Simulation summary

With PBEsol on r2SCAN geometries, we obtain for Ca in solid solution in W₂C (space group P-31m) (chemical-potential range limited by precipitation of the pure elements or by vacancies forming spontaneously, without other compounds as competing phases) (remark: the same calculation in r2SCAN missed its lab check) a W-rich equilibrium activation enthalpy of diffusion via V_W, with its most stable site as the zero of energy of 4.99 eV and an activation energy for W-vacancy-mediated diffusion at equilibrium under C-rich conditions, referenced to the most stable site of 4.89 eV.

With optB86b-vdW on r2SCAN geometries, we obtain for In in solid solution in WC (space group P-6m2) (chemical-potential range limited by precipitation of the pure elements or by vacancies forming spontaneously, without other compounds as competing phases) (remark: the same calculation in r2SCAN missed its lab check) a W-rich equilibrium activation enthalpy of diffusion via V_W, with its most stable site as the zero of energy of 9.80 eV and an activation energy for W-vacancy-mediated diffusion at equilibrium under C-rich conditions, referenced to the most stable site of 9.31 eV.